Relaxed structures from a DFT study of these cases:
- Ti on Ga's site with added H near the interface of amorphous Al2O3 on β-Ga2O3(-201)
- Ti on Ga's site near the interface of amorphous Al2O3 on β-Ga2O3(-201)

They can include metastable forms and reference structures, such as a clean host or a free molecule. Learned potentials proposed many of the starting structures, and made any amorphous part.

A periodic cell (Al48Ga59HO162Ti), relaxed in r2SCAN:
271
Lattice="10.5862 0 0 0.3246 10.5813 0 0 0 25.3893" pbc="T T T"
Al 0.461 9.922 0.027
Ga 5.971 8.669 0.127
Ga 3.682 6.642 0.215
Ga 9.881 2.238 0.343
Ga 7.828 0.132 0.414
Ga 1.693 4.219 0.448
O 3.383 4.841 0.811
O 5.45 6.927 0.776
O 7.608 9.063 1.028
O 0.985 2.654 1.08
O 0.402 5.501 1.062
O 8.391 6.119 1.147
O 4.766 9.941 1.091
O 9.591 0.457 1.173
O 3.884 1.897 1.23
O 6.207 4.006 1.152
O 6.655 1.423 1.251
O 2.609 7.681 1.268
O 10.489 8.481 1.296
O 1.849 10.417 1.303
O 8.808 3.371 1.386
Ga 6.46 5.866 2.01
Ga 4.345 3.746 2.078
Ga 2.081 1.586 2.225
Ga 1.04 7.172 2.232
Ga 8.693 8.008 2.177
Ga 3.213 9.262 2.154
Ga 5.071 0.777 2.411
Ga 7.274 2.879 2.474
Ga 9.386 4.93 2.463
Ga 10.842 10.098 2.623
O 4.942 5.293 3.116
O 7.124 7.343 3.14
O 2.766 3.196 3.15
O 9.899 6.7 3.245
O 3.319 0.368 3.286
O 5.509 2.505 3.324
O 7.674 4.616 3.341
O 2.07 6.016 3.413
O 4.285 8.176 3.402
O 1.491 8.816 3.393
O 9.262 9.429 3.448
O 0.635 1.058 3.483
O 6.458 10.242 3.499
O 8.329 1.748 3.591
O 10.523 3.913 3.558
Ga 3.783 6.481 3.936
Ga 5.988 8.518 3.996
Ga 10.014 2.247 4.143
Ga 1.663 4.342 4.062
Ga 7.797 0.083 4.152
Ga 3.19 0.513 5.139
Ga 9.763 6.87 5.116
Ga 5.383 2.621 5.181
Ga 7.575 4.743 5.187
Ga 1.373 8.947 5.23
O 4.888 0.941 5.726
O 9.27 5.2 5.73
O 0.851 7.275 5.749
O 3.055 9.428 5.749
O 7.073 3.067 5.755
O 3.659 6.593 5.848
O 4.219 3.816 5.917
O 1.492 4.478 5.929
O 6.417 5.944 5.898
O 8.619 8.05 5.935
O 5.859 8.7 5.883
O 7.681 0.248 5.994
O 2.061 1.704 5.956
O 9.87 2.379 5.99
O 10.79 10.156 5.978
Ga 4.863 5.349 6.877
Ga 1.904 6.223 6.947
Ga 7.07 7.469 6.904
Ga 4.094 8.343 6.907
Ga 0.502 1.125 6.971
Ga 8.104 2.01 7.006
Ga 2.679 3.236 6.958
Ga 10.296 4.133 6.976
Ga 9.229 9.581 6.981
Ga 6.251 10.464 6.972
O 5.291 7.086 7.891
O 9.315 0.761 7.998
O 6.547 1.424 8.025
O 0.921 2.888 7.984
O 8.747 3.545 8.02
O 3.113 5.009 7.967
O 0.359 5.647 8.021
O 2.553 7.761 7.991
O 7.445 9.211 7.989
O 4.715 9.854 8.006
O 1.538 0.067 8.225
O 3.719 2.192 8.221
O 5.889 4.325 8.215
O 8.066 6.416 8.222
O 10.257 8.52 8.234
Ga 1.374 8.958 8.743
Ga 3.245 0.5 8.751
Ga 5.408 2.642 8.792
Ga 7.593 4.732 8.799
Ga 9.769 6.835 8.791
Ga 5.298 7.081 9.695
Ga 9.17 0.907 9.842
Ga 0.758 3.034 9.829
Ga 2.97 5.123 9.815
Ga 7.3 9.373 9.843
O 0.278 1.356 10.412
O 2.454 3.47 10.412
O 4.652 5.551 10.444
O 6.859 7.673 10.438
O 8.995 9.814 10.426
O 3.102 0.625 10.633
O 8.021 2.112 10.636
O 10.182 4.218 10.63
O 1.276 9.1 10.629
O 5.271 2.764 10.676
O 7.452 4.891 10.685
O 1.833 6.298 10.698
O 9.675 6.991 10.681
O 4.188 8.3 10.731
O 6.159 10.571 10.674
H 4.81 8.113 11.471
Ga 1.321 0.302 11.621
Ga 6.493 1.544 11.653
Ga 3.499 2.453 11.662
Ga 8.645 3.64 11.665
Ga 5.692 4.514 11.725
Ga 0.206 5.709 11.682
Ga 7.881 6.617 11.728
Ti 2.352 7.822 11.737
Ga 10.02 8.75 11.662
Ga 4.626 10.176 11.764
O 1.97 1.814 12.644
O 10.691 10.277 12.634
O 4.114 3.959 12.69
O 6.307 6.06 12.729
O 8.496 8.167 12.69
O 2.9 9.638 12.685
O 4.709 1.211 12.772
O 6.915 3.292 12.759
O 9.105 5.412 12.793
O 0.674 7.561 12.822
O 5.624 8.869 12.845
O 7.488 0.443 12.866
O 9.688 2.572 12.853
O 1.274 4.676 12.873
O 3.469 6.823 13.004
Ga 9.197 0.888 13.367
Ga 0.795 2.992 13.409
Ga 7.329 9.343 13.431
Ga 2.943 5.118 13.495
Ga 5.168 7.214 13.584
Al 2.783 9.754 14.464
Al 4.657 1.23 14.581
Al 6.876 3.395 14.559
Al 9.126 5.503 14.618
Al 0.549 7.654 14.643
O 6.287 1.778 15.03
O 4.445 10.161 14.958
O 8.533 3.884 15.097
O 10.763 5.982 15.132
O 1.283 0.267 15.156
O 9.069 0.984 15.205
O 0.724 2.932 15.24
O 5.658 4.549 15.241
O 2.159 8.252 15.179
O 2.869 5.059 15.299
O 7.995 6.682 15.341
O 7.235 9.492 15.273
O 3.508 2.327 15.39
O 5.31 7.365 15.4
O 9.97 8.764 15.421
Al 1.834 1.731 16.039
Al 6.435 6.071 15.988
Al 7.298 0.686 16.136
Al 4.054 3.909 16.136
Al 9.627 2.744 16.232
Al 5.556 9.068 16.209
Al 10.484 10.366 16.195
Al 1.347 5.161 16.471
Al 8.45 8.299 16.457
Al 2.333 8.322 16.996
O 5.627 0.145 17.076
O 0.097 1.387 17.139
O 7.968 2.264 17.083
O 10.468 4.184 17.204
O 8.709 10.203 17.25
O 3.939 9.065 17.28
O 6.936 5.238 17.441
O 1.491 6.792 17.35
O 6.747 8.086 17.366
O 2.639 4.179 17.46
O 1.029 9.474 17.462
O 2.59 1.048 17.568
O 5.088 3.511 17.687
O 9.306 7.186 17.721
Al 4.078 0.156 17.942
Al 6.974 3.397 18.125
Al 1.06 0.438 18.311
Al 8.226 5.928 18.401
Al 3.806 4.11 18.75
Al 0.324 7.411 18.708
Al 7.794 0.53 18.841
Al 10.222 4.088 18.939
O 8.47 4.236 19.018
Al 6.627 8.261 19.142
O 6.623 1.9 19.184
O 10.702 5.735 19.567
O 2.103 7.898 19.62
O 4.364 0.439 19.684
O 4.175 5.559 19.67
O 7.486 6.798 19.744
O 4.92 8.334 19.721
O 7.547 9.626 19.723
O 9.16 0.678 19.887
O 0.477 2.853 19.861
O 10.298 8.576 19.932
O 1.176 0.157 19.972
O 3.488 2.928 20.019
Al 3.605 7.17 20.128
Al 5.212 2.057 20.294
Al 1.941 3.054 20.838
Al 4.412 9.705 20.81
Al 10.535 1.259 20.919
Al 1.23 9.089 20.865
Al 9.059 9.594 20.884
O 5.817 3.712 20.97
Al 5.032 5.29 21.349
Al 0.328 5.81 21.318
Al 7.989 6.486 21.418
O 1.665 4.647 21.677
O 9.243 5.227 21.843
O 4.089 6.852 21.809
O 2.915 9.409 21.776
O 8.647 8.024 21.939
O 10.601 10.226 21.928
O 5.398 1.465 21.984
O 1.573 1.806 21.966
O 0.91 7.318 22
O 6.407 6.227 22.089
O 5.552 9.305 22.086
O 9.5 2.197 22.233
O 8.147 10.55 22.31
Al 6.166 0.059 22.75
Al 5.612 3.125 22.772
O 4.291 4.394 22.768
Al 5.484 7.633 22.837
Al 8.895 3.72 22.898
Al 9.258 0.637 23.222
Al 2.652 4.744 23.181
O 7.199 3.693 23.491
Al 3.105 9.397 23.568
Al 1.742 1.703 23.69
Al 0.983 7.358 23.737
Al 8.628 8.271 23.691
O 6.919 7.948 23.997
O 3.062 0.518 24.102
O 2.066 3.389 24.155
O 2.197 6.122 24.209
O 9.871 7.022 24.236
O 4.271 8.149 24.189
O 1.525 8.941 24.259
O 0.238 1.01 24.357
O 5.279 2.406 24.41
O 9.766 4.129 24.399
O 9.412 9.713 24.4
O 6.209 10.486 24.501
O 8.264 1.653 24.665
Al 4.498 0.958 25.145
Al 6.83 2.868 25.151
Al 9.588 5.636 25.29

A periodic cell (Al48Ga59HO162Ti, charge +2), relaxed in r2SCAN:
271
Lattice="10.5862 0 0 0.3246 10.5813 0 0 0 25.3893" pbc="T T T"
Al 0.455 9.936 0.018
Ga 5.969 8.678 0.121
Ga 3.677 6.657 0.204
Ga 9.877 2.259 0.338
Ga 7.823 0.141 0.412
Ga 1.686 4.236 0.432
O 3.37 4.859 0.832
O 5.441 6.945 0.796
O 0.977 2.68 1.099
O 0.391 5.516 1.077
O 7.594 9.081 1.051
O 4.76 9.948 1.107
O 9.586 0.47 1.181
O 3.877 1.91 1.24
O 6.206 4.018 1.163
O 8.384 6.134 1.163
O 6.649 1.428 1.272
O 2.613 7.684 1.288
O 10.483 8.49 1.31
O 1.845 10.431 1.313
O 8.821 3.38 1.424
Ga 6.457 5.882 2.012
Ga 4.339 3.759 2.079
Ga 3.211 9.275 2.149
Ga 2.077 1.601 2.223
Ga 1.035 7.179 2.223
Ga 8.689 8.021 2.175
Ga 5.071 0.787 2.403
Ga 7.271 2.895 2.471
Ga 9.386 4.942 2.465
Ga 10.84 10.113 2.616
O 4.942 5.303 3.138
O 2.769 3.203 3.18
O 7.124 7.353 3.167
O 3.317 0.382 3.298
O 5.507 2.52 3.334
O 9.894 6.713 3.256
O 7.674 4.635 3.363
O 2.059 6.041 3.447
O 4.274 8.199 3.437
O 1.489 8.832 3.398
O 0.631 1.07 3.5
O 9.266 9.438 3.469
O 6.442 10.262 3.53
O 8.316 1.775 3.619
O 10.513 3.944 3.597
Ga 3.78 6.497 3.929
Ga 5.984 8.534 3.996
Ga 7.794 0.099 4.133
Ga 10.009 2.266 4.131
Ga 1.659 4.357 4.057
Ga 3.193 0.52 5.139
Ga 9.754 6.894 5.107
Ga 5.388 2.64 5.176
Ga 7.576 4.77 5.197
Ga 1.379 8.966 5.219
O 4.879 0.969 5.75
O 7.066 3.1 5.781
O 9.264 5.237 5.771
O 0.834 7.306 5.764
O 3.047 9.449 5.791
O 4.234 3.832 5.939
O 1.497 4.506 5.944
O 6.417 5.958 5.95
O 3.66 6.61 5.871
O 5.85 8.709 5.902
O 7.684 0.265 5.987
O 2.069 1.719 5.971
O 9.877 2.408 5.995
O 8.608 8.054 5.951
O 10.805 10.169 5.996
Ga 2.693 3.244 6.949
Ga 4.869 5.369 6.907
Ga 1.913 6.239 6.908
Ga 7.05 7.495 6.929
Ga 4.098 8.349 6.928
Ga 9.221 9.605 6.947
Ga 0.5 1.157 6.958
Ga 8.116 2.035 6.993
Ga 10.304 4.161 6.983
Ga 6.252 10.479 6.958
O 9.323 0.792 7.99
O 6.571 1.426 8.018
O 0.931 2.934 7.996
O 8.752 3.577 8.033
O 3.131 5.011 7.968
O 5.265 7.12 7.974
O 2.515 7.766 8.002
O 7.453 9.229 7.978
O 4.719 9.873 8.015
O 0.386 5.699 8.063
O 1.535 0.116 8.236
O 3.725 2.207 8.245
O 5.877 4.327 8.247
O 8.044 6.436 8.237
O 10.233 8.556 8.225
Ga 9.732 6.875 8.75
Ga 1.353 9.014 8.683
Ga 3.25 0.512 8.757
Ga 5.433 2.623 8.784
Ga 7.579 4.751 8.802
H 1.5 6.573 9.702
Ga 9.19 0.935 9.829
Ga 0.781 3.077 9.837
Ga 3.163 4.981 9.795
Ga 5.217 7.24 9.812
Ga 7.359 9.388 9.821
O 0.301 1.385 10.392
O 2.497 3.433 10.433
O 6.866 7.719 10.436
O 9.045 9.83 10.399
O 4.713 5.603 10.48
O 1.912 6.294 10.537
O 5.884 0.021 10.592
O 8.043 2.135 10.617
O 1.281 9.029 10.593
O 3.114 0.579 10.65
O 5.298 2.775 10.664
O 10.226 4.262 10.653
O 7.491 4.911 10.684
O 9.73 7.001 10.652
O 4.011 8.4 10.672
Ga 1.333 0.362 11.612
Ga 10.064 8.754 11.63
Ga 4.726 10.055 11.64
Ga 6.518 1.549 11.651
Ga 3.557 2.409 11.692
Ga 8.672 3.648 11.658
Ga 5.739 4.519 11.735
Ga 7.877 6.644 11.713
Ti 2.522 7.994 11.73
Ga 10.757 5.751 11.776
O 1.998 1.821 12.649
O 10.727 10.286 12.585
O 4.738 1.164 12.719
O 6.947 3.298 12.745
O 4.146 3.966 12.669
O 6.326 6.079 12.71
O 8.542 8.18 12.653
O 2.842 9.582 12.711
O 7.544 0.44 12.816
O 9.736 2.577 12.819
O 1.336 4.694 12.808
O 9.109 5.437 12.792
O 0.748 7.524 12.767
O 5.687 8.912 12.815
O 3.465 6.83 12.902
Ga 9.238 0.898 13.359
Ga 0.827 3.021 13.406
Ga 7.382 9.358 13.431
Ga 2.986 5.12 13.498
Ga 5.187 7.275 13.492
Al 4.667 1.217 14.545
Al 2.781 9.754 14.513
Al 6.89 3.39 14.563
Al 9.122 5.512 14.632
Al 0.567 7.646 14.634
O 4.451 10.152 14.919
O 6.298 1.762 14.98
O 1.282 0.291 15.129
O 8.552 3.883 15.064
O 0.189 5.971 15.091
O 9.085 0.986 15.181
O 0.748 2.966 15.224
O 5.665 4.548 15.209
O 2.167 8.24 15.18
O 3.521 2.327 15.346
O 2.892 5.077 15.284
O 7.992 6.698 15.311
O 5.309 7.381 15.316
O 7.252 9.496 15.255
O 9.979 8.765 15.388
Al 1.844 1.747 16.031
Al 6.424 6.091 15.957
Al 7.293 0.693 16.13
Al 4.069 3.901 16.122
Al 9.63 2.755 16.229
Al 5.551 9.066 16.183
Al 10.48 10.369 16.193
Al 8.451 8.303 16.445
Al 1.346 5.15 16.466
O 5.623 0.148 17.039
O 7.954 2.281 17.035
Al 2.328 8.313 17.023
O 0.103 1.404 17.118
O 10.459 4.19 17.192
O 3.94 9.068 17.25
O 8.712 10.209 17.233
O 1.472 6.782 17.333
O 6.728 8.077 17.334
O 2.639 4.159 17.425
O 6.936 5.243 17.401
O 1.033 9.492 17.438
O 2.598 1.051 17.547
O 5.087 3.516 17.665
O 9.296 7.186 17.7
Al 4.084 0.156 17.931
Al 6.969 3.397 18.106
Al 1.065 0.454 18.299
Al 8.214 5.925 18.383
Al 3.799 4.104 18.734
Al 0.308 7.397 18.706
Al 7.784 0.516 18.848
Al 10.209 4.085 18.934
O 8.457 4.231 18.993
Al 6.614 8.25 19.125
O 6.619 1.895 19.158
O 10.686 5.732 19.56
O 2.101 7.905 19.579
O 4.367 0.435 19.671
O 4.16 5.556 19.654
O 7.475 6.79 19.727
O 4.91 8.332 19.707
O 7.539 9.611 19.708
O 0.469 2.85 19.849
O 9.148 0.674 19.888
O 10.294 8.573 19.92
O 1.168 0.16 19.959
O 3.481 2.921 20
Al 3.595 7.168 20.117
Al 5.212 2.055 20.285
Al 1.937 3.051 20.826
Al 1.226 9.094 20.849
Al 4.407 9.703 20.8
Al 10.527 1.26 20.914
Al 9.053 9.584 20.879
O 5.809 3.71 20.957
Al 5.022 5.289 21.337
Al 0.319 5.805 21.314
Al 7.979 6.48 21.406
O 1.657 4.643 21.669
O 9.236 5.224 21.843
O 4.078 6.851 21.799
O 2.906 9.406 21.763
O 8.641 8.018 21.928
O 10.595 10.224 21.924
O 5.396 1.465 21.979
O 1.564 1.806 21.958
O 0.91 7.314 21.989
O 6.398 6.228 22.079
O 5.536 9.305 22.089
O 9.491 2.198 22.237
O 8.138 10.537 22.317
Al 6.155 0.057 22.75
Al 5.603 3.127 22.761
O 4.284 4.395 22.759
Al 5.476 7.629 22.829
Al 8.887 3.723 22.9
Al 9.252 0.638 23.215
Al 2.644 4.747 23.169
O 7.187 3.698 23.489
Al 3.097 9.397 23.556
Al 1.734 1.707 23.681
Al 0.976 7.362 23.726
Al 8.62 8.281 23.677
O 6.912 7.953 23.998
O 3.05 0.518 24.102
O 2.059 3.394 24.154
O 2.183 6.117 24.218
O 9.864 7.032 24.236
O 4.259 8.142 24.193
O 1.519 8.942 24.263
O 0.231 1.021 24.363
O 5.264 2.415 24.411
O 9.749 4.13 24.419
O 9.402 9.722 24.408
O 6.197 10.492 24.509
O 8.252 1.67 24.681
Al 4.482 0.969 25.138
Al 6.814 2.879 25.139
Al 9.577 5.652 25.292

A periodic cell (Al48Ga59HO162Ti, charge +2), relaxed in r2SCAN:
271
Lattice="10.5862 0 0 0.3246 10.5813 0 0 0 25.3893" pbc="T T T"
Al 0.461 9.939 0.019
Ga 5.974 8.681 0.123
Ga 3.681 6.66 0.205
Ga 9.88 2.262 0.339
Ga 7.827 0.144 0.413
Ga 1.69 4.239 0.432
O 3.374 4.862 0.833
O 5.446 6.947 0.796
O 0.981 2.683 1.097
O 0.396 5.52 1.079
O 7.599 9.084 1.052
O 4.765 9.95 1.106
O 9.59 0.472 1.181
O 3.881 1.913 1.236
O 6.207 4.02 1.163
O 8.39 6.138 1.165
O 6.652 1.43 1.272
O 2.616 7.686 1.288
O 10.485 8.492 1.311
O 1.849 10.431 1.312
O 8.821 3.382 1.421
Ga 6.458 5.883 2.014
Ga 4.341 3.761 2.079
Ga 3.216 9.276 2.146
Ga 2.08 1.602 2.218
Ga 1.038 7.181 2.225
Ga 8.692 8.023 2.178
Ga 5.075 0.789 2.401
Ga 7.271 2.896 2.472
Ga 9.388 4.945 2.466
Ga 10.841 10.111 2.616
O 4.944 5.305 3.14
O 2.772 3.203 3.178
O 7.126 7.355 3.168
O 3.32 0.384 3.29
O 5.506 2.52 3.336
O 9.898 6.715 3.263
O 7.673 4.635 3.358
O 2.062 6.043 3.448
O 4.276 8.2 3.437
O 1.488 8.83 3.399
O 0.635 1.069 3.497
O 9.266 9.441 3.469
O 6.441 10.264 3.532
O 8.315 1.774 3.616
O 10.516 3.943 3.59
Ga 3.782 6.498 3.933
Ga 5.986 8.535 3.997
Ga 7.794 0.1 4.137
Ga 10.01 2.265 4.122
Ga 1.662 4.358 4.055
Ga 3.188 0.525 5.128
Ga 9.763 6.888 5.117
Ga 5.379 2.641 5.179
Ga 7.571 4.766 5.191
Ga 1.377 8.962 5.22
O 4.871 0.968 5.755
O 7.06 3.097 5.777
O 9.26 5.229 5.758
O 0.841 7.304 5.784
O 3.046 9.454 5.775
O 4.232 3.841 5.946
O 1.499 4.504 5.938
O 6.421 5.958 5.947
O 3.665 6.618 5.876
O 5.848 8.711 5.906
O 7.673 0.259 5.992
O 2.07 1.719 5.964
O 9.87 2.398 5.984
O 8.611 8.054 5.954
O 10.795 10.161 5.993
Ga 0.494 1.151 6.942
Ga 2.682 3.259 6.943
Ga 4.869 5.373 6.914
Ga 1.911 6.243 6.947
Ga 7.064 7.484 6.935
Ga 4.103 8.348 6.895
Ga 8.103 2.025 6.989
Ga 10.3 4.151 6.967
Ga 9.216 9.6 6.957
Ga 6.241 10.477 6.967
O 9.308 0.779 7.985
O 6.548 1.431 8.021
O 0.927 2.91 7.975
O 8.753 3.555 8.021
O 3.118 5.043 7.984
O 0.373 5.662 8.037
O 5.292 7.111 7.967
O 2.551 7.803 8.014
O 7.433 9.225 7.987
O 4.688 9.868 8.029
O 1.517 0.107 8.223
O 3.717 2.235 8.232
O 5.892 4.341 8.246
O 10.226 8.541 8.236
O 8.074 6.43 8.251
Ga 3.224 0.554 8.721
Ga 1.333 9 8.693
Ga 5.42 2.649 8.787
Ga 7.603 4.739 8.795
Ga 9.778 6.847 8.78
H 3.712 8.717 9.689
Ga 9.175 0.93 9.822
Ga 0.78 3.03 9.813
Ga 3.003 5.119 9.823
Ga 5.333 7.092 9.797
Ga 7.317 9.383 9.83
O 0.289 1.356 10.389
O 2.464 3.478 10.417
O 9.013 9.826 10.389
O 4.663 5.559 10.48
O 6.906 7.689 10.453
O 4.048 8.361 10.527
O 3.112 0.584 10.615
O 8.015 2.114 10.611
O 10.184 4.208 10.594
O 1.311 9.07 10.603
O 6.165 10.571 10.624
O 5.282 2.762 10.665
O 7.476 4.899 10.679
O 1.866 6.335 10.709
O 9.74 7.004 10.682
Ga 1.344 0.306 11.596
Ga 6.49 1.526 11.647
Ga 10.007 8.78 11.627
Ga 3.528 2.426 11.658
Ga 8.642 3.622 11.653
Ga 5.713 4.5 11.733
Ga 0.193 5.659 11.651
Ga 7.897 6.618 11.742
Ga 4.665 10.073 11.717
Ti 2.287 7.805 11.792
O 1.984 1.808 12.615
O 10.708 10.277 12.582
O 4.72 1.176 12.725
O 6.935 3.291 12.742
O 4.125 3.954 12.673
O 6.319 6.062 12.706
O 8.537 8.173 12.677
O 2.9 9.566 12.662
O 7.53 0.431 12.816
O 9.72 2.565 12.808
O 1.298 4.685 12.828
O 9.134 5.425 12.767
O 5.683 8.883 12.794
O 3.483 6.847 12.915
O 0.759 7.604 12.855
Ga 9.225 0.89 13.359
Ga 0.818 2.994 13.396
Ga 7.362 9.353 13.434
Ga 2.968 5.119 13.48
Ga 5.192 7.263 13.51
Al 2.798 9.75 14.466
Al 4.668 1.226 14.55
Al 6.896 3.393 14.559
Al 9.138 5.515 14.61
Al 0.576 7.662 14.722
O 4.463 10.154 14.914
O 6.302 1.767 14.978
O 8.562 3.889 15.049
O 1.298 0.284 15.11
O 0.195 5.978 15.102
O 9.085 0.986 15.18
O 0.745 2.952 15.214
O 5.671 4.551 15.207
O 2.19 8.255 15.195
O 3.522 2.334 15.348
O 2.889 5.08 15.27
O 8.002 6.695 15.302
O 5.322 7.381 15.331
O 7.254 9.497 15.259
O 9.975 8.777 15.42
Al 1.849 1.737 16.016
Al 6.438 6.086 15.952
Al 7.294 0.706 16.134
Al 4.071 3.911 16.117
Al 9.638 2.764 16.219
Al 5.557 9.075 16.19
Al 10.48 10.381 16.205
Al 1.358 5.161 16.467
Al 8.447 8.312 16.456
O 5.63 0.164 17.037
O 7.96 2.299 17.023
Al 2.347 8.337 17.037
O 0.108 1.407 17.112
O 10.476 4.192 17.187
O 8.711 10.226 17.242
O 1.472 6.805 17.321
O 6.739 8.092 17.344
O 3.958 9.082 17.264
O 2.656 4.19 17.426
O 6.942 5.251 17.403
O 1.042 9.507 17.443
O 2.604 1.063 17.544
O 5.096 3.521 17.662
O 9.3 7.193 17.703
Al 4.093 0.174 17.931
Al 6.978 3.405 18.101
Al 1.073 0.47 18.302
Al 8.221 5.931 18.386
Al 3.814 4.117 18.734
Al 0.314 7.406 18.704
Al 7.791 0.52 18.856
Al 10.221 4.091 18.928
O 8.469 4.238 18.989
Al 6.622 8.257 19.133
O 6.63 1.903 19.156
O 10.7 5.738 19.556
O 2.112 7.913 19.573
O 4.377 0.445 19.672
O 4.175 5.566 19.657
O 7.483 6.795 19.731
O 4.92 8.339 19.714
O 7.546 9.617 19.717
O 0.48 2.855 19.844
O 9.158 0.681 19.891
O 10.303 8.58 19.921
O 1.178 0.169 19.96
O 3.491 2.931 19.997
Al 3.604 7.177 20.121
Al 5.223 2.064 20.285
Al 1.947 3.057 20.824
Al 1.236 9.102 20.847
Al 4.416 9.713 20.802
Al 10.536 1.266 20.917
Al 9.063 9.59 20.884
O 5.819 3.718 20.958
Al 5.031 5.296 21.339
Al 0.328 5.81 21.31
Al 7.988 6.486 21.41
O 1.665 4.648 21.667
O 9.245 5.23 21.841
O 4.084 6.856 21.803
O 2.914 9.411 21.762
O 8.65 8.024 21.93
O 10.604 10.229 21.925
O 5.406 1.472 21.978
O 1.573 1.814 21.957
O 0.92 7.319 21.986
O 6.406 6.234 22.082
O 5.543 9.313 22.092
O 9.5 2.204 22.238
O 8.147 10.543 22.319
Al 6.163 0.064 22.752
Al 5.612 3.133 22.761
O 4.291 4.399 22.759
Al 5.483 7.636 22.832
Al 8.896 3.729 22.901
Al 9.26 0.643 23.218
Al 2.651 4.751 23.168
O 7.196 3.704 23.49
Al 3.104 9.402 23.556
Al 1.74 1.712 23.68
Al 0.983 7.366 23.724
Al 8.627 8.286 23.68
O 6.919 7.957 24
O 3.057 0.523 24.1
O 2.065 3.399 24.154
O 2.19 6.122 24.217
O 9.871 7.036 24.236
O 4.266 8.148 24.194
O 1.526 8.946 24.261
O 0.237 1.025 24.363
O 5.272 2.42 24.41
O 9.757 4.137 24.419
O 9.408 9.726 24.409
O 6.206 10.497 24.51
O 8.258 1.673 24.681
Al 4.489 0.974 25.137
Al 6.822 2.884 25.14
Al 9.584 5.657 25.294
